Calculations on Co4Pt3Pd [P4/mmm] with r2SCAN yield a DOS near E$_F$ (about ±0.4 eV) of 0.846 states/eV per atom, a spin polarization around the Fermi energy of -64.93 % and a maximum local spin moment of 2.171 μ_B.
Calculations on P substituting for S (site 1 of 2) in La4PtSeS2 [P2/m] (1 in 8) with vdW-DF-C09 (remark: doubtful: it includes the strain energy of another functional's geometry) yield a ΔE$_{sub}$ of 1.73 eV.
With PET-OMAD-S (machine-learned potential), we obtain for a Ca$_3$SnSe$_4$(110) slab [P4/mmm, no. 123] (11.8 Å film) a specific surface energy of 0.35 J/m2.
Calculations on Ba$_2$SnBiO$_6$ [Fm-3m, no. 225] with MACE-MPA-0 (machine-learned potential) yield a Voigt–Reuss–Hill shear modulus of 66.50 GPa, a Young's modulus (Voigt–Reuss–Hill average) of 166.9 GPa, a single-crystal elastic constant C11 of 222.9 GPa, a single-crystal elastic constant C12 of 58.51 GPa, a single-crystal elastic constant C44 of 57.68 GPa and a Poisson's ratio (Voigt–Reuss–Hill average) of 0.255.